[ωB97M-V/SMD//B3LYP-D4 with no outer waters] aqueous species Mo(C₄H₄O₆)(H₂O)₃⁺, octahedral, quartet, ligand bound by 1 alcohol OH and 2 carboxyl O, protonated at alcohol O and coordinated alcohol O; ligand, in any protonation state: L-tartrate: Wiberg bond index between Mo and the carboxyl O of the ligand = 0.48, Wiberg bond order between Mo and the ligand's alcohol OH = 0.35, lowest Mo–O(H2O) WBI = 0.32, max Wiberg BO for Mo–aqua bonds = 0.36